{"formula": "CoPtNi3Al3", "sg": "P4mm", "case": "(110) surface, 6.0 Å film", "xc": "r2SCAN+rVV10", "remark": "doubtful: it includes the strain energy of another functional's geometry", "E_surf [J/m^2]": 2.28}
{"formula": "(010) orthorhombic CdZn4Se3Te2 surface", "sg": "#44", "case": "6.3 Å film", "xc": "DFT-HSE06", "calculated band gap E_g [eV]": 2.07}
{"formula": "(110) tetragonal Ca5Ag4Zn surface", "sg": "#123", "case": "5.2 Å film", "xc": "DFT-PBEsol", "work function φ [eV]": 2.74}
{"formula": "SrCo2PAs", "sg": "I4mm", "case": "(100) surface, 3.8 Å film", "xc": "DFT-PBEsol", "E_surf [J/m^2]": 1.32}